substitutional tin (Sn_In) with additional hydrogen near the a-HfO2/a-In2O3 heterointerface, distance from interface 1 into the amorphous In2O3: 0.3 Å | r2SCAN (remark: one site in one model; its depth differs with its charge; not checked against measurements) | H binding energy relative to interstitial H 4.9 Å into a-In2O3, positive if bound, EF at the VBM of a-In2O3: -0.55 eV | binding energy (positive if bound) relative to interstitial H 4.9 Å into the amorphous In2O3, Fermi level at mid-gap of amorphous In2O3: -0.55 eV | EB, positive when bound, relative to interstitial H 4.9 Å deep in amorphous In2O3, EF = E_CBM of amorphous In2O3: -0.55 eV